r²SCAN run on V6C5 (P3112) finished: bulk elastic modulus = 250 GPa
r2SCAN+rVV10 run on rubidium cadmium tin telluride Rb2CdSnTe4 (I-42m), (301)-oriented surface finished: specific surface energy = 0.39 J m-2
r²SCAN run on (10-1)-oriented ordered Ge0.1875Si0.8125 surface (P1) (remark: may be polar) finished: specific surface energy = 1.57 J m-2
r2SCAN+rVV10 run on (0001)-oriented Sb3ScTe6 surface (R-3m) finished: ionization energy = 5.35 eV
r2SCANh run on ordered Mg0.125Zn0.875O2 (R-3) finished: calculated electronic band gap = 4.19 eV
optB86b-vdW run on MgTiN2 (R-3m) finished: formation energy = -1.53 eV atom⁻¹
r²SCAN run on Zr2BN (I41/amd), (100) surface finished: specific surface energy = 1.61 J m-2
r²SCAN run on intermetallic Ca3Zn2Ga (C2/c) finished: cell volume per atom = 26.0 Å³ per atom
r2SCAN+U+rVV10 run on murdochite-type MnNi6O8 finished: bulk elastic modulus = 190 GPa
r²SCAN run on GaTi4N3 (P63/mmc), (10-11) surface finished: specific surface energy = 2.08 J m-2
HSE06 run on CdSnSbP (Cc) finished: calculated smallest valence-to-conduction band separation at the same k-point = 0.59 eV, calculated band gap with SOC = 0.51 eV
an estimate of Ce³⁺'s light (r2SCAN+U ΔSCF and a learned potential's force constants) run on BrClSr (F-43m) finished: estimated ΔE_Stokes(Ce³⁺) = 0.09 eV, estimated FWHM of each of the two Ce³⁺ emission bands at room temperature = 114 meV